{"formula": "La2AlCrO6", "sg": "R-3", "xc": "r2SCAN+U", "largest atomic moment [μB]": 2.38, "magnetisation [T]": 0.00, "lead of parallel spins over the best other order [meV per magnetic atom]": -5}